DFT results

compound; symmetry; system; method; remark; result
S substituting for Mo at the coincidence interface of tetragonal MoSi2(110) with Ta-terminated WC-type TaN(0001); -; one solute atom per 0.71 nm², matched at 4:9 surface cells, rotated by 0.1°, TaN strained by 2.8% and 2.5%; r2SCAN; "not checked against measurements; an idealized interface, with no sites tried inside the TaN; the host has moments that may be an artifact; the conductor would break within itself first"; substitutional-solute segregation energy to the MoSi₂ fracture surface from bulk MoSi₂ (negative for favorable segregation) -6.51 eV
electron-induced loss of a singly charged chlorine cation from gas-phase WClBr leaving neutral WBr and 2 free electrons; -; -; PBE0-D3(BJ)//ωB97X-D3(BJ); "not checked against measurements; a ground state's spin is unsure"; thermochemical onset at 0 K 17.46 eV
the reaction CH2C(CH2)CO* → CH2CCH2* + CO* on Ru(0001); -; -; RPBE//rev-vdW-DF2; not checked against measurements; surface reaction energy ΔE, each adsorbate in its own cell -0.76 eV
clean W(110); -; "reaction Hhfac → hfac* + H* (by O-H scission; Hhfac = hexafluoroacetylacetone (enol)), at a gas pressure of 10 Pa, in a 1.13 nm² simulation cell"; transition-state theory on optB88-vdW//r2SCAN+rVV10; r2SCAN+rVV10 missed its lab check on sticking probabilities; "Arrhenius activation energy of the reaction from the adsorbed state at 250 °C 0.79 eV; log10 of the forward rate constant from the adsorbed state (s⁻¹) at 250 °C 6.0; log10(k_−1/s⁻¹) for the reverse step at 250 °C -7.3; log10 of the reactive uptake coefficient at 250 °C 0.0"
Ge (Fd-3m) doped with 0.781 at.% substitutional Ga (3.4×10²⁰ cm⁻³); -; neutral dopants in a periodic supercell, undoped r2SCAN lattice parameters; r2SCAN; -; "mean linear strain ε_lin if the fixed-cell constraint were released 0.001 %; solute lattice expansion coefficient (linear strain per solute number density) 0.03 Å³"
amorphous SiO₂ with 4.1 OH/nm²; -; "reaction [CH3O3S]* + MoCl5 → Cl* + [CH3O3S]MoCl4 at a full inhibitor layer of methanesulfonic acid (bound by MeSO3H + OH* → CH3SO3* + H2O; 3.4 per nm²), at a gas pressure of 10 Pa, in a 1.45 nm² simulation cell"; transition-state theory on optB88-vdW//r2SCAN+rVV10; "not checked against measurements; one patch of a glass that a learned potential made; the slab has a lower form; with estimated vibrations"; base-10 logarithm of the product desorption rate constant in s⁻¹ at 400 °C 11.9
the reaction NH3* → NH2* + H* on Rh(111) precovered with 6.0 N per nm²; -; 1.01 nm² cell; harmonic transition-state theory on RPBE//rev-vdW-DF2; the layer has a lower arrangement that the search missed; "log10(k_f/s⁻¹) at 200 °C -4.4; log10(k_f/s⁻¹) at 300 °C -1.3; log10(k_f/s⁻¹) at 400 °C 0.9; decadic logarithm of the reactive sticking coefficient at 300 °C in the absence of blocking by the layer -11.1"
ALD surface step TiF₄* + H* → TiF₃* + HF* on the Al-terminated γ-TiAl(110) slab; -; -; harmonic transition-state theory on r2SCAN+rVV10//rev-vdW-DF2; "the same calculation in rev-vdW-DF2 missed its lab check on barriers; the energy of spin polarization is rev-vdW-DF2's; the slab's lower magnetic state isn't used"; log10 k_b (s⁻¹ per site, unit coverages) at 300 °C 12.0
SiO2 on Si0.5Ge0.5(001) strained to Si; -; "Si atom (bonded to 1 O at 1.63 Å, 1 Si at 2.32 Å and 1 Ge at 2.37 Å; 0.0 Å from the defect's centre; 0.7 Å into the Si0.5Ge0.5 from the interface) at a Si dangling bond (backed by one Ge, one O and one Si) (charge 0; spin moment 1 μB; 0.7 Å into the Si0.5Ge0.5 from the interface) in a stack"; HSE06; "one small model of the interface; the alloy is an ordered stand-in"; ground-state intrinsic atomic orbital (IAO) charge on the silicon atom 0.57 e
gas-phase ion-pair formation e⁻ + SiMe3Et → SiMe2Et⁺ + CH3⁻ + e⁻; -; -; B2GP-PLYP-D3(BJ)//ωB97X-D3(BJ); not checked against measurements; thermochemical onset at 0 K 9.98 eV
clean Cu(111); -; "reaction HfCp(NMe2)3 → Hf(C5H5)(NMe2)2* + NMe2* (HfCp(NMe2)3 = (cyclopentadienyl)tris(dimethylamido)hafnium) at a full inhibitor layer of benzotriazole (bound by benzotriazole → C6H4N3* + ½ H2; 4.7 per nm²), at a gas pressure of 10 Pa, in a 1.48 nm² simulation cell"; transition-state theory on rev-vdW-DF2//r2SCAN+rVV10; "not checked against measurements; a surface atom is drawn up, over an unknown barrier; from a constrained structure, not a true saddle; the final products' energy is unknown; with estimated vibrations"; "log10 of the net rate per site in s⁻¹ at 150 °C, ignoring competing reactions -42.3; log10 of the net rate per site in s⁻¹ at 250 °C, ignoring competing reactions -35.2; log10 of the net rate per site in s⁻¹ at 350 °C, ignoring competing reactions -30.5"
TiAlN2; I41/amd; Cu migration by the interstitial mechanism, an ordered alloy; HSE06 on r2SCAN geometries; "not checked against measurements; a hybrid on so coarse a k-mesh is unreliable in a metal"; barrier to long-range 3D migration 1.01 eV
Au; Fm-3m; interstitial S; r2SCAN + defect scattering theory; -; residual resistivity increase per at.% of defects, dilute limit 9.66 μΩ cm per at.%
gas-phase ion-pair formation e⁻ + GeH3(NHMe) → GeH2(NHMe)⁺ + H⁻ + e⁻; -; -; ωB97M-V//ωB97X-D3(BJ); not checked against measurements; thermochemical onset at 0 K 9.19 eV
hydrogen loss from adsorbed CH₃CH₂CH₃ (CH₃CH₂CH₃* → CH₃CHCH₃* + H*) on the Mo/Si-terminated (110) slab of tetragonal MoSi₂; -; -; RPBE//rev-vdW-DF2; -; transition-state level on the energy profile, with the gas-phase reactant as zero 1.41 eV
OH-terminated m-ZrO₂(1̄11) (4.5 bridging OH nm⁻²); -; "S atom (in SH; bonded to H, and to 2 Zr of the surface; accepting an H bond from O) of reacted H2S (split into SH (on Zr) and H (on O)), coverage 0.75 × 10¹⁴ cm⁻²"; HSE06 ΔSCF on r2SCAN+rVV10 geometries; "not checked against measurements; other products may be lower"; S 2p3/2 XPS peak shift in binding energy, referenced to S with 2 bonded H neighbours in H₂S vapour -3.69 eV
AlN(0001) with every outermost Al atom capped, 75% by NH₂ and 25% by NH₃; -; reaction N-H* + butanal → N-(butanal·H)*, at a gas pressure of 10 Pa, in a 1.00 nm² simulation cell; transition-state theory on rev-vdW-DF2//r2SCAN+rVV10; "this method missed its lab check on sticking probabilities; a lower, reacted state exists; the polar slab has an unscreened field"; "Arrhenius activation energy of the reaction from the adsorbed state at 250 °C 0.69 eV; log10 of the forward rate constant from the adsorbed state (s⁻¹) at 250 °C 4.0; log10(k_−1/s⁻¹) for the reverse step at 250 °C 12.3; log₁₀ of the forward reaction rate per surface site (s⁻¹) at 250 °C, back reaction ignored -4.9"
beta-silicon nitride; -; Ag in an interstitial position (Agᵢ), charge-state-specific ground-state geometry; HSE06; "the supercell may bias an open shell's anisotropy; not checked against measurements"; "P_min (q = 0), lowest principal value of the elastic dipole tensor P_ij (P > 0 for expansion) 3.6 eV; second-largest principal component of the elastic dipole tensor for charge state 0 (positive if the defect expands the lattice) 9.8 eV; P_1 in the 0 charge state (elastic dipole principal values ordered P_1 ≥ P_2 ≥ P_3, positive for dilatation of the crystal) 9.8 eV"
zincblende Ga₀.₇₅Sc₀.₂₅N doped with O on 12.5% of anion sites and compensated by vacancies on 4.17% of cation sites; -; cell and ions relaxed to zero stress, single Ga₃₄Sc₁₂N₄₂O₆ SQS cell; r2SCAN; the same calculation in HSE06 missed its lab check; calculated band gap E_g (counting any defect levels) 1.80 eV
amorphous In-Ga-Zn oxide (In:Ga:Zn = 2:1:1); -; "Zn atom (bonded to 4 O; 2.68 Å from the defect) at an O vacancy (charge +2; the missing O was bonded to 1 In, 1 Ga and 2 Zn; nearest metals Zn at 1.9 Å, Ga at 2.0 Å, In at 2.0 Å, Zn at 2.7 Å and Zn at 3.7 Å)"; HSE06 on r2SCAN geometries; "such values missed their lab check; a learned potential made the glass; includes a lasting rearrangement of the glass; the sign means little, as η is near 1"; ⁶⁷Zn NQCC (C_Q) 20.9 MHz
hexagonal germania; -; F in an interstitial position (Fᵢ), in the lowest-energy configuration along its migration path; HSE06; "a rival form or path lies close; not checked against measurements"; "trace of the relaxation volume tensor for q = -1, E_F at the VBM 14.6 Å³; defect relaxation volume in charge state -1 at E_F = E_CBM 5.6 Å³"
wurtzite ZnO co-doped with Li (16.7% of cation sites) and B (16.7% of cation sites); -; zero pressure, one Zn₃₂Li₈B₈O₄₈ SQS, single-domain state; r2SCAN; not checked against measurements; "elastic tensor component C11 160 GPa; elastic tensor component C12 80 GPa; elastic tensor component C13 73 GPa; elastic tensor component C33 150 GPa; elastic tensor component C44 38 GPa"
a-InGaZnO₄; -; O atom (bonded to 1 In and 2 Ga at 1.82 to 2.06 Å), pristine structure from quench run 3; LAK on r2SCAN geometries; "such values missed their lab check; a learned potential made the glass"; ¹⁷O QCC (C_Q) 4.22 MHz
adsorbate-free Cu₂O(111); -; ordered monolayer of the thiol C11H22S (R-SH → RS* + H*, R = undec-10-enyl, H* on a surface anion); BEEF-vdW on rev-vdW-DF2 geometries; "this kind of calculation missed its lab check; a non-stoichiometric surface may be more stable; at one density or more, the molecules pull a cation off the surface, and may etch it; at one density or more, includes a rearrangement of the surface"; most favorable packing density by energy per molecule (3.23 or 4.84) 3.23 molecules/nm²
gaseous ZnEt(SMe)⁻; -; doublet, anion of: ethyl(methanethiolato)zinc; ωB97X-D3(BJ); -; "Hirshfeld charge on Zn -0.06 e; ethyl group Hirshfeld charge q(Et) -0.43 e; Hirshfeld charge on the methanethiolato ligand -0.52 e; spin population (Hirshfeld) of the zinc atom 0.76; Hirshfeld spin density on the ethyl group 0.14; Hirshfeld spin population on the methanethiolato ligand 0.10"
cubic gallium nitride (GaN); F4̄3m; zinc replacing gallium at the intrinsic stacking fault on the (111) plane, net charge -1 e; PBEsol on r2SCAN geometries; not checked against measurements; "dopant segregation energy at the site closest to the fault plane, taken from the side of the polar fault with the lower dopant energy, negative values meaning segregation is favored 0.109 eV; dopant segregation energy at the most favorable site near the fault, taken from the side of the polar fault with the lower dopant energy, negative values meaning segregation is favored 0.000 eV"
B at the Σ5 (001) twist grain boundary in bcc Mo; -; one solute atom per 0.99 nm²; r2SCAN; not checked against measurements; ΔE_seg,FS from interstitial bulk Mo, minimum-energy site on either fracture surface, negative if bound -3.10 eV
N₂O/Ir(111); -; -; detailed balance with unit sticking on optB88-vdW//rev-vdW-DF2; the same calculation in rev-vdW-DF2 missed its lab check on binding energies; "log10 of the rate constant for desorption in s⁻¹ at 200 °C 10.1; log10 of the rate constant for desorption in s⁻¹ at 300 °C 11.2; log10 of the rate constant for desorption in s⁻¹ at 400 °C 11.9"
the reaction Ni(Me-amd)* → Ni* + Me-amd* on Al/Ni-terminated NiAl(110); -; Me-amd: N,N'-dimethylacetamidinate; rev-vdW-DF2; "this method missed its lab check; the saddle has no imaginary mode on a rigid slab"; barrier height from the adsorbed reactant to the transition state 0.43 eV
amorphous 1:3:6 indium-gallium-zinc oxide; -; Zn atom (bonded to 4 O at 1.92 to 2.27 Å), pristine structure from quench run 1; HSE06 on r2SCAN geometries; "such values missed their lab check; a learned potential made the glass"; ⁶⁷Zn NQCC (C_Q) 34.2 MHz
N_S in free-standing monolayer 1T-SnS₂; -; -; HSE06; such sites, shapes and spins missed their lab check; "total spin moment, charge state +2 1 μ_B; d(N–S) to the nearest neighbour at q = +2 1.64 Å; net Bader charge of N in the +2 charge state -1.26 e; total spin moment, charge state +1 0.0 μ_B; d(N–S) to the nearest neighbour at q = +1 1.70 Å; net Bader charge of N in the +1 charge state -1.31 e"
[Co(H₂O)₆]²⁺ + C₃H₆NO₂⁻ = [Co(C₃H₆NO₂)(H₂O)₄]⁺ + 2 H₂O (aqueous); -; ligand, in any protonation state: L-alaninate; r2SCAN-D4/SMD//B3LYP-D4 with 12 explicit outer waters; "the same calculation in ωB97M-V/SMD missed its lab check; the method's mean absolute error on like measurements is 1.9 log units"; common logarithm of the equilibrium binding constant at 25 °C 7.9